DFT results

When FeWSi2 in Amm2, orthorhombic is calculated with PW91, the net magnetic moment is 0.23 μB per atom.
We ran DFT-PBEsol on a 2D form of iron dibromide (FeBr2) (bilayer, parallel stacking, Br over Br) and found that its net magnetic moment is 1.33 μB per atom.
We ran DFT-PBEsol on TiCrCo2Sb2 in R3m, rhombohedral and found that its net magnetic moment is 0.33 μB per atom.
We ran DFT (r2SCAN) on MnFeNi2 in I4/mmm and found that its net magnetic moment is 2.06 μB per atom.
When Hf3Ta3Ti2 in Pmmm, orthorhombic (1/1 SL) is calculated with RPBE, the net magnetic moment is 0.19 μB per atom.
We ran DFT-PBE on MnCoPt3Ni3 in Pmm2, orthorhombic (1/1 SL) and found that its net magnetic moment is 1.06 μB per atom.
We ran DFT-PBE on CdNiS2 in P3m1 and found that its net magnetic moment is 0.33 μB per atom.
When CoRuO3 in R3c, rhombohedral is calculated with WC (remark: not the ground state), the net magnetic moment is 0.00 μB per atom.
We ran PBE+D3(BJ) on a 2D form of nickelous bromide (NiBr2) (bilayer, parallel stacking, Br above subsurface Br) and found that its net magnetic moment is 0.67 μB per atom.
We ran PBE+D3(BJ) on a 2D form of cobalt(IV) oxide (CoO2) (bilayer, one layer rotated by 180°, O directly above Co) and found that its net magnetic moment is 0.33 μB per atom.
When VGeSe4 in P-3m1 (2 + 2 superlattice) is calculated with PBE+D3(BJ), the net magnetic moment is 0.17 μB per atom.
We ran DFT (r2SCAN) on Fe2Co4MnNi in P4/mmm, tetragonal (1/1 SL) and found that its net magnetic moment is 2.11 μB per atom.